Ag2CuZn [P4mm] | DFT-PBEsol | density of states N(E) averaged over approximately EF ± 0.2 eV: 0.273 states/eV per atom | Fermi-surface average of vF: 11.38 10⁵ m/s | shear modulus (VRH average): 33.26 GPa | VRH-averaged elastic modulus E: 91.73 GPa | elastic tensor component C11: 159.2 GPa | elastic tensor component C12: 100.7 GPa
VTaNb [P3m1], on the lattice of TiTaNb | DFT-r2SCAN (remark: doubtful) | room-temperature resistivity: 53.3 μΩ-cm